Relaxed structures from a DFT study of the reaction Al(CH3)2Cl* → Al(CH3)Cl* + CH3* on Al/Co-terminated CoAl(110) precovered with 6.6 CO per nm²

They can include metastable forms and reference structures, such as a clean host or a free molecule. Learned potentials proposed many of the starting structures, and made any amorphous part.

A slab (Al32C6Co32O6), relaxed in rev-vdW-DF2 with the first 32 atoms held:
76
Lattice="9.8332 0 0 -3.2777 9.2708 0 0 0 25" pbc="T T F"
Al 0 0 6
Co 2.458 0 6
Al 4.917 0 6
Co 7.375 0 6
Co -0.819 2.318 6
Al 1.639 2.318 6
Co 4.097 2.318 6
Al 6.555 2.318 6
Al -1.639 4.635 6
Co 0.819 4.635 6
Al 3.278 4.635 6
Co 5.736 4.635 6
Co -2.458 6.953 6
Al 0 6.953 6
Co 2.458 6.953 6
Al 4.917 6.953 6
Co 0.819 1.159 8.007
Al 3.278 1.159 8.007
Co 5.736 1.159 8.007
Al 8.194 1.159 8.007
Al 0 3.477 8.007
Co 2.458 3.477 8.007
Al 4.917 3.477 8.007
Co 7.375 3.477 8.007
Co -0.819 5.794 8.007
Al 1.639 5.794 8.007
Co 4.097 5.794 8.007
Al 6.555 5.794 8.007
Al -1.639 8.112 8.007
Co 0.819 8.112 8.007
Al 3.278 8.112 8.007
Co 5.736 8.112 8.007
Al 0.014 0.02 10.007
Co 7.387 0.001 10.022
Al 1.639 2.318 9.999
Co 4.12 2.29 10.009
Al 6.555 2.318 10.007
Co 8.99 2.345 10.01
Co 0.787 4.648 10.009
Al 3.263 4.615 10.007
Co 5.724 4.635 10.022
Al 8.186 4.641 10.012
Co 2.461 6.942 10.023
Co -2.461 6.964 10.023
Al 0 6.953 10.006
Al 4.917 6.953 10.012
Co -0.787 9.258 10.009
Al 1.647 9.265 10.012
Co 0.843 1.191 11.923
Co 2.435 3.444 11.923
Al 8.234 1.184 12.036
Al 4.877 3.452 12.036
Al 1.629 5.751 12.036
Al 6.534 5.811 12.019
Al 3.3 8.095 12.018
Al -1.629 8.155 12.037
Co 5.761 1.142 12.06
Al 3.255 1.177 12.13
Al 0.023 3.459 12.13
Co 7.35 3.494 12.06
Co -0.841 5.809 12.06
Co 4.077 5.765 12.071
Co 0.841 8.098 12.06
Co 5.756 8.14 12.072
C 5.893 1.06 13.801
C 7.219 3.576 13.802
C 3.966 5.617 13.803
C -0.917 5.863 13.805
C 0.921 8.04 13.805
C 5.865 8.287 13.803
O 5.997 0.998 14.953
O 7.116 3.638 14.954
O 3.904 5.539 14.958
O -0.974 5.906 14.961
O 0.979 7.997 14.961
O 5.922 8.364 14.959
